Within DFT-LDA, Cd4S3Se (Pmn21) is found to have a theoretical maximum bandgap in the neighbourhood of the Fermi energy of 0.750 eV and a theoretical highest occupied to lowest unoccupied eigenvalue gap of 0.750 eV.

Within GGA-PBEsol, a nitrogen-for-oxygen substitution in Li3SrNb4O12 (Im-3) (site fraction 1/24) is found to have an energy of substitution of 3.28 eV.

A (100)-oriented surface of HfNiSi3 (Cmmm) (film 5.8 angstroms in thickness) was studied in GGA-PBEsol, where its mean density of states in a window of roughly ±0.2 eV centred on EF equals 0.495 states/eV per atom.

An antimony-for-magnesium substitution in orthorhombic MgSiN2 (25% Sb-doped) was studied in HSE (remark: doubtful: the cells may differ in a second way, such as a distortion that only some of them made, so their differences needn't come from the stated change), where its theoretical maximum bandgap in the neighbourhood of the Fermi energy equals 0.909 eV and its theoretical highest occupied to lowest unoccupied eigenvalue gap equals 0.872 eV. In the lab, undoped MgSiN2 (Pna21) shows a band gap of 5.6 eV (X-ray emission and absorption).